DFT results

Within r2SCAN+rVV10, ZnAs$_{2}$F$_{12}$ [P$\bar{1}$] is found to have an elastic stiffness constant C$_{44}$ of 20.0 GPa, an elastic stiffness constant C$_{55}$ of 19.0 GPa, an elastic stiffness constant C$_{66}$ of 19.5 GPa, an elastic stiffness constant C$_{14}$ of -4.3 GPa, an elastic stiffness constant C$_{15}$ of -2.1 GPa and an elastic stiffness constant C$_{16}$ of -1.4 GPa.
K2W(O2)4 [R-3c] was studied in r2SCAN + spin-orbit coupling, where its r²SCAN energy gap with spin-orbit interaction equals 2.93 eV.
Within DFT (r2SCAN), Ir$_{2}$CoCr [Cmcm] is found to have an elastic stiffness constant C$_{11}$ of 398 GPa, an elastic stiffness constant C$_{12}$ of 172 GPa, an elastic stiffness constant C$_{13}$ of 107 GPa, an elastic stiffness constant C$_{22}$ of 439 GPa, an elastic stiffness constant C$_{23}$ of 141 GPa and an elastic stiffness constant C$_{33}$ of 432 GPa.
Zn$_{2}$La$_{3}$Ge [P$\bar{3}$m1] was studied in DFT (r2SCAN), where its mean Bader effective charge Q$_{B}$ of La equals 1.23 e, its mean Bader effective charge Q$_{B}$ of Zn equals -0.98 e and its mean Bader effective charge Q$_{B}$ of Ge equals -1.73 e.